Simulation summary

crystal & symmetry & method & theoretical band gap [eV] \\
\hline
Al$_{2}$SeSCl$_{2}$ & Pm, #6 & mTASK & 5.6 \\
PdCuSe$_{4}$ & P2/m, #10 & PBEsol+DMFT & 0.0 \\